{"compound": "initially clean GaN(101̄0) with 4.1 nm⁻² of N replaced, each by 3 F", "system": "removal of one surface atom as GaF3(g), 0.99 nm² supercell", "method": "rev-vdW-DF2//r2SCAN+rVV10", "remark": "not checked against measurements; an upper bound", "minimum removal energy over the sites sampled, any ligands coming from the surface [eV]": 2.60}
{"compound": "initially bare 4H-SiC(11-20), after adsorbing 22.4 F per nm²", "system": "removal of one surface atom as CF4(g), 1.07 nm² cell", "method": "rev-vdW-DF2//r2SCAN+rVV10", "remark": "not checked against measurements; a rebuilt layer, which a real surface needn't reach; an upper bound", "minimum removal energy over the sites sampled, any ligands coming from the surface [eV]": 8.02}
{"compound": "rearranged form of bare C54-TiSi₂(001), after adsorbing 7.7 F per nm²", "system": "removal of one surface atom as TiF4(g), 1.57 nm² supercell", "method": "RPBE//r2SCAN+rVV10", "remark": "not checked against measurements; a rebuilt layer, which a real surface needn't reach; an upper bound", "minimum removal energy over the sites sampled, any ligands coming from the surface [eV]": 1.07}
{"compound": "Br adsorbed on clean Mo(100), coverage 15.2 nm⁻²", "system": "removal of one surface atom as MoBr2(g), 0.79 nm² supercell", "method": "rev-vdW-DF2//r2SCAN+rVV10", "remark": "not checked against measurements; a rebuilt layer, which a real surface needn't reach; an upper bound; r2SCAN+rVV10's magnetism here may be an artefact", "minimum removal energy over the sites sampled, any ligands coming from the surface [eV]": 4.34}
{"compound": "clean TiN(100) surface after uptake of 2.8 S atoms/nm²", "system": "removal of one surface atom as TiS(g), 0.71 nm² supercell", "method": "RPBE//r2SCAN+rVV10", "remark": "not checked against measurements; a rebuilt layer, which a real surface needn't reach; an upper bound", "minimum removal energy over the sites sampled, any ligands coming from the surface [eV]": 6.06}
{"compound": "Si(110), with one H on each top Si atom, after replacing 4.8 H per nm² by I", "system": "removal of one surface atom as SiI2(g), 1.25 nm² cell", "method": "rev-vdW-DF2//r2SCAN+rVV10", "remark": "not checked against measurements; an upper bound", "minimum removal energy over the sites sampled, any ligands coming from the surface [eV]": 3.97}
{"compound": "otherwise bare anatase TiO₂(001) slab carrying 7.0 adsorbed HBr per nm²", "system": "removal of one surface atom as H2O(g), 1.28 nm² supercell", "method": "RPBE//r2SCAN+rVV10", "remark": "not checked against measurements; a rebuilt layer, which a real surface needn't reach; an upper bound; the starting surface has a lower form", "minimum removal energy over the sites sampled, any ligands coming from the surface [eV]": 0.44}
{"compound": "Cl adsorbed on clean Rh(111), coverage 16.1 nm⁻²", "system": "removal of one surface atom as RhCl2(g), 0.75 nm² supercell", "method": "r2SCAN+rVV10", "remark": "not checked against measurements; a rebuilt layer, which a real surface needn't reach; an upper bound; r2SCAN+rVV10's magnetism here may be an artefact", "minimum removal energy over the sites sampled, any ligands coming from the surface [eV]": 3.18}
{"compound": "O adsorbed on clean Ir(100), coverage 6.8 nm⁻²", "system": "removal of one surface atom as IrO3(g), 1.18 nm² supercell", "method": "r2SCAN+rVV10", "remark": "not checked against measurements; an upper bound", "minimum removal energy over the sites sampled, any ligands coming from the surface [eV]": 7.33}
{"compound": "bare SrO-terminated tetragonal SrTiO₃(001) after adsorption of 2.5 HCl per nm²", "system": "removal of one surface atom as SrCl2(g), 1.21 nm² supercell", "method": "rev-vdW-DF2//r2SCAN+rVV10", "remark": "not checked against measurements; an upper bound", "minimum removal energy over the sites sampled, any ligands coming from the surface [eV]": 4.18}
{"compound": "W(110), with half a layer of O in threefold hollows (2×1), after adsorbing 21.2 F per nm²", "system": "removal of one surface atom as WO2F2(g), 1.13 nm² cell", "method": "rev-vdW-DF2//r2SCAN+rVV10", "remark": "not checked against measurements; a rebuilt layer, which a real surface needn't reach; an upper bound", "minimum removal energy over the sites sampled, any ligands coming from the surface [eV]": 2.41}
{"compound": "pristine p(2×2)-reconstructed Si₀.₅Ge₀.₅(100) slab with tilted dimers after H adsorption at 6.5 per nm²", "system": "removal of one surface atom as SiH4(g), 1.23 nm² supercell", "method": "RPBE//r2SCAN+rVV10", "remark": "not checked against measurements; an upper bound; one random arrangement of the alloy", "minimum removal energy over the sites sampled, any ligands coming from the surface [eV]": 2.73}
{"compound": "clean GaAs(110) surface after uptake of 8.9 Cl atoms/nm²", "system": "removal of one surface atom as AsCl3(g), 1.35 nm² supercell", "method": "HSE06//r2SCAN+rVV10", "remark": "not checked against measurements; a rebuilt layer, which a real surface needn't reach; an upper bound", "minimum removal energy over the sites sampled, any ligands coming from the surface [eV]": 2.33}
{"compound": "Ge(111), with one Cl on each top Ge atom, after adsorbing 14.4 O per nm²", "system": "removal of one surface atom as GeO(g), 1.25 nm² cell", "method": "RPBE//r2SCAN+rVV10", "remark": "not checked against measurements; a rebuilt layer, which a real surface needn't reach; an upper bound", "minimum removal energy over the sites sampled, any ligands coming from the surface [eV]": 3.19}
{"compound": "initially bare InP(110), after adsorbing 24.5 O per nm²", "system": "removal of one surface atom as PO(g), 1.47 nm² cell", "method": "HSE06//r2SCAN+rVV10", "remark": "not checked against measurements; a rebuilt layer, which a real surface needn't reach; an upper bound", "minimum removal energy over the sites sampled, any ligands coming from the surface [eV]": 8.41}
{"compound": "Cl adsorbed on clean Ru(101̄0), coverage 4.4 nm⁻²", "system": "removal of one surface atom as Ru(g), 0.92 nm² supercell", "method": "r2SCAN+rVV10", "remark": "not checked against measurements; an upper bound; its electronic state is in doubt; r2SCAN+rVV10's magnetism here may be an artefact", "minimum removal energy over the sites sampled, any ligands coming from the surface [eV]": 7.87}
{"compound": "HBr-adsorbed rutile GeO₂(110) (surface density 8.4 HBr nm⁻², no preadsorbed species)", "system": "removal of one surface atom as GeBr4(g), 1.07 nm² supercell", "method": "RPBE//r2SCAN+rVV10", "remark": "not checked against measurements; a rebuilt layer, which a real surface needn't reach; an upper bound; sensitive to the slab's thickness", "minimum removal energy over the sites sampled, any ligands coming from the surface [eV]": -0.94}
{"compound": "α-MoO₃(010) (initially bare) at a coverage of 5.4 HF/nm²", "system": "removal of one surface atom as H2O(g), 1.29 nm² supercell", "method": "r2SCAN+rVV10", "remark": "not checked against measurements; a rebuilt layer, which a real surface needn't reach; an upper bound; the slab may be too thin", "minimum removal energy over the sites sampled, any ligands coming from the surface [eV]": 0.94}
{"compound": "diamond(111), with one H on each top C atom, after replacing 9.1 H per nm² by Cl", "system": "removal of one surface atom as CCl2(g), 0.88 nm² supercell", "method": "rev-vdW-DF2//r2SCAN+rVV10", "remark": "not checked against measurements; an upper bound", "minimum removal energy over the sites sampled, any ligands coming from the surface [eV]": 7.28}
{"compound": "α-quartz SiO2(0001) with 9.7 F per nm², after adsorbing 5.6 HF per nm²", "system": "removal of one surface atom as H2O(g), 1.44 nm² cell", "method": "rev-vdW-DF2//r2SCAN+rVV10", "remark": "not checked against measurements; a rebuilt layer, which a real surface needn't reach; an upper bound", "minimum removal energy over the sites sampled, any ligands coming from the surface [eV]": 0.95}